Computed values

Within GGA-PBEsol, Zr diffusion along the coincidence interface of Rh(111) with Ti-terminated TiN(111) (matched at 16:13 surface cells, rotated by 13.9°, TiN strained by -0.4% and -0.4%) (remark: the same calculation in r2SCAN missed its lab check; an idealized interface; metastable, as the host can rebuild around the defect) is found to have an energy of the pair of substitutional Zr and a vacancy on Rh sites above the most stable state of Zr there of 1.31 eV.